Calculated properties

zeta-Mn2N (Pbcn) by r2SCAN → flat-surface absorptance averaged over the solar spectrum 50 %, visible light transmittance of a film 10 nm thick 31 %, plasmonic figure of merit −ε′/ε″ at 633 nm 0.00, R(633 nm) 46 %, avg. imaginary dielectric constant from band-to-band transitions (800–2500 nm) 30.8, average 700–1350 nm optical absorption per particle volume for a small spherical nanoparticle in water 6.4 μm² per μm³
Ca4Ir6O19 (#197), wavelength: 633, thickness: 10 by r2SCAN → flat-surface absorptance averaged over the solar spectrum 65 %, visible light transmittance of a film 10 nm thick 82 %, spectral width of the hyperbolic region 0.00 eV, variation of reflectance R with polarisation at 633 nm 0 points, average 400–700 nm optical absorption per particle volume for a small spherical nanoparticle in water 16.0 μm² per μm³, average 700–1350 nm optical absorption per particle volume for a small spherical nanoparticle in water 19.6 μm² per μm³
Sr3NdGe4O12 (#123) by r2SCAN+rVV10 → flat-surface absorptance averaged over the solar spectrum 59 %, average 700–1350 nm optical absorption per particle volume for a small spherical nanoparticle in water 36.5 μm² per μm³, average 400–700 nm optical absorption per particle volume for a small spherical nanoparticle in water 1.2 μm² per μm³
arsenic monoselenide (#139) by r2SCAN → flat-surface absorptance averaged over the solar spectrum 41 %, visible light transmittance of a film 10 nm thick 20 %, plasmonic figure of merit −ε′/ε″ at 633 nm 0.58, R(633 nm) 62 %, variation of reflectance R with polarisation at 633 nm 46 points
TiSe5 (#11) by r2SCAN+D4 → flat-surface absorptance averaged over the solar spectrum 58 %, plasmonic figure of merit −ε′/ε″ at 633 nm 0.20, R(633 nm) 49 %, variation of reflectance R with polarisation at 633 nm 41 points
V4C7S8 (#147), wavelength: 555, thickness: 200 by r2SCAN → flat-surface absorptance averaged over the solar spectrum 63 %, visible light transmittance of a film 200 nm thick 0.00 %, spectral width of the hyperbolic region 0.00 eV, variation of reflectance R with polarisation at 555 nm 20 points
Hf4V3C3Cl7F (P3m1) by r2SCAN → flat-surface absorptance averaged over the solar spectrum 72 %, visible light transmittance of a film 200 nm thick 5 %, plasmonic figure of merit −ε′/ε″ at 555 nm 0.00, R(555 nm) 16 %
V3OsN (Pm-3m) by r2SCAN → flat-surface absorptance averaged over the solar spectrum 35 %, visible light transmittance of a film 10 nm thick 18 %, plasmonic figure of merit −ε′/ε″ at 633 nm 0.02, R(633 nm) 54 %, avg. imaginary dielectric constant from band-to-band transitions (800–2500 nm) 67.4, average 700–1350 nm optical absorption per particle volume for a small spherical nanoparticle in water 3.1 μm² per μm³